Computed values

We ran B3LYP-D4/C-PCM on the third transition state in the aqueous cleavage of the Si-O bond of SiH(OH)2-OSiH3 (a cluster model of hydrogen silsesquioxane) by HF with H3O⁺ (3 further explicit waters, etchant at 1 mol/L, its parts already together, associative path; at this point: Si-O breaks) and found that its distance between the central Si and the leaving O is 2.244 angstrom and its imaginary frequency magnitude is 73 cm⁻¹.
We ran ωB97M-V//ωB97X-D3(BJ) on gaseous HfF4(NCMe) (name: (acetonitrile)tetrafluorohafnium) and found that its C 2p character of the excess-electron orbital in the relaxed anion is 37 %, its N 2p character of the excess-electron orbital in the relaxed anion is 32 %, its C 2s character of the excess-electron orbital in the relaxed anion is 11 %, its Hf 5d character of the excess-electron orbital in the relaxed anion is 6 %, its H 1s character of the excess-electron orbital in the relaxed anion is 5 % and its proportion of the added electron's orbital lying outside the occupied shells of the free atoms at the optimized anion geometry is 7 %.
We ran r2SCAN on YAu$_2$Si$_2$ (yttrium gold silicide) in I4/mmm, no. 139 (remark: not checked against measurements) and found that its specific Sharvin conductance, (001) plane is 0.439 ×10¹⁵ S/m², its specific Sharvin conductance, (100) plane is 0.421 ×10¹⁵ S/m², its specific Sharvin conductance, (110) plane is 0.414 ×10¹⁵ S/m², its specific Sharvin conductance, (101) plane is 0.433 ×10¹⁵ S/m², its specific Sharvin conductance, (111) plane is 0.420 ×10¹⁵ S/m² and its ballistic conductance per area, mean over all planes is 0.436 ×10¹⁵ S/m².
When gaseous GaEt3(C2H4) is calculated with PBE0-D3(BJ), the closest Ga-C separation between the central atom and its ligands is 1.988 angstrom, the longest Ga-C bond length, centre to ligand is 2.774 angstrom, the IAO charge on the central Ga is 0.80 e and the atoms-in-molecules (AIM) charge of the central Ga atom is 1.28 e.
When an Al atom (in C3H8AlO2; bonded to 2 O, and to 2 O of the surface) of the adsorbed product of the step O-AlMe(OiPr)* + H2O → O-Al(OH)(OiPr)* + CH4 (earlier: AlMe2(OiPr) monomer binds at O-H and loses Me as CH4) on amorphous InGaZnO4 with 6.9 OH per nm² (coverage 0.86 per nm²) is calculated with r2SCAN on r2SCAN+rVV10 geometries (remark: one small patch, and a learned potential made the glass; the surface is metastable, as it has a lower form; the product may have lower forms), the net Bader charge of the aluminum atom in the ground state is 2.47 e, the Bader charge of Al with the core hole (hole charge included) is 2.93 e and the Bader electrons gained by the adsorbate upon core-hole creation (overestimates the charge transfer) is 0.33.
We ran RPBE//rev-vdW-DF2 on the reaction Ir(EtCp)(CO)2* → Ir(CO)2* + (EtCp)* on Ir(111) (remark: this method puts whole depositions too far uphill) and found that its Δ$_r$E for separately adsorbed species is -0.48 eV.
When B2 LuMg in Pm-3m, no. 221 (DFT-r2SCAN optimised crystal structure) is calculated with HSE06 + Boltzmann transport with a constant relaxation time (remark: the same calculation in r2SCAN missed its lab check on Hall coefficients for a constant mean free path; the mean Hall coefficient's sign depends on the scattering that is assumed), the ordinary R$_H$ (295 K, B → 0) is -0.721 ×10⁻¹⁰ m³/C.
When tetragonal (P42/nmc) HfO2 with Ce on 3.12% of the cation sites (stress-free, one quasi-random Hf31CeO64 cell) is calculated with HSE06 (remark: not checked against measurements), the one third of the trace of the optical dielectric tensor is 4.51.